{"compound": "GaITe2Zn", "space_group": "C222_1, orthorhombic", "method": "r2SCAN+rVV10", "compression modulus [GPa]": 31}